Computed values

tetragonal In4GeSb2Te [I-4] by r²SCAN -> net spin moment 0.00 μ_B/atom
tetragonal La4Ge2Sb [I-42d] by r²SCAN (remark: the magnetic order is undecided) -> net spin moment 0.08 μ_B/atom
monoclinic Sc4Te5 [C2/m] by r²SCAN -> net spin moment 0.00 μ_B/atom
rhombohedral Ti5Ga2N3 [R-3m] by r²SCAN -> net spin moment 0.00 μ_B/atom
monoclinic SnK2S2 [P2_1/c] by r²SCAN+rVV10 -> net spin moment 0.00 μ_B/atom
hexagonal AuYO2 [P6_3/mmc] by HSE06 -> net spin moment 0.00 μ_B/atom
trigonal BiSiTe3 [P-31m] by optB86b-vdW -> net spin moment 0.00 μ_B/atom
triclinic ordered Cu2Sn0.25Si0.75S3 [P1] by B3LYP -> net spin moment 0.00 μ_B/atom
monoclinic ZnAs2O4 [P2_1/c] by r²SCAN+D4 -> net spin moment 0.00 μ_B/atom
monoclinic Sn2La2O7 [C2/m] by r²SCAN+rVV10 -> net spin moment 0.00 μ_B/atom
orthorhombic CrB4 [Pnnm] by r²SCAN -> net spin moment 0.00 μ_B/atom
RbNaTe5 [Cm] by r²SCAN -> net spin moment 0.00 μ_B/atom
cubic V2In2O7 [Fd-3m] by r²SCAN+U -> net spin moment 0.18 μ_B/atom
tetragonal AlAsO4 [I-4] by r²SCAN -> net spin moment 0.00 μ_B/atom
tetragonal ordered AgIn0.5Al0.5Te2 [I-4] by r²SCAN -> net spin moment 0.00 μ_B/atom
orthorhombic Ti2NdLiO6 [Pmc2_1] by HSE06 (remark: 4f moments left out) -> net spin moment 0.00 μ_B/atom
triclinic ZnCd7NHTe8 [P1] by r²SCAN+rVV10 -> net spin moment 0.00 μ_B/atom
PtICl [P-1] by r²SCAN -> net spin moment 0.00 μ_B/atom
PbFCl-type SrBrF by HSE06+D3 -> net spin moment 0.00 μ_B/atom
monoclinic GaMg2PN4 [Pc] by vdW-DF-cx -> net spin moment 0.00 μ_B/atom
monoclinic Ni2LaB2 [C2/c] by r²SCAN -> net spin moment 0.00 μ_B/atom
trigonal In36PdTe17Se18 [P3m1] by r²SCAN+rVV10 -> net spin moment 0.00 μ_B/atom
orthorhombic CoLa2O4 by PBE0 -> net spin moment 0.00 μ_B/atom
tetragonal Ta5As4 [I4/m] by r²SCAN -> net spin moment 0.00 μ_B/atom